Computed values

Crystal; Symmetry; Case; Method; Remark; Fermi contact hyperfine parameter a of ¹¹⁵In [MHz]; Anisotropic ¹¹⁵In hyperfine interaction constant b (A∥ = a + 2b) [MHz]
bixbyite In2O3; -; V_O, charge +1, spin 1/2, about C1 symmetry, nucleus: In with 6 O at 2.17 to 2.28 Å, 3.36 Å from the atom with the most spin; r2SCAN on HSE06 geometries; "probably depends on the cell's size; the isotropic part lacks core polarization"; 177; 0.51
InGaZnO4; P2/m; Al_Zn–V_In complex, Ga and Zn ordered in rows, charge -1, spin 1/2, on the In site with 6 O at a mean 2.19 Å, about Cs symmetry, nucleus: In with 6 O at 2.15 to 2.22 Å, 3.83 Å from the atom with the most spin; HSE06; the isotropic part lacks core polarization; -2.22; 0.39
InP; -; V_In, charge -2, spin 1/2, about C3v symmetry, nucleus: In with 4 P at 2.55 to 2.58 Å, 2.56 Å from the atom with the most spin, mean of 3 alike; r2SCAN on HSE06 geometries; "the isotropic part lacks core polarization; in a test radical the isotropic part was over 25% off the all-electron value"; -81.4; -1.83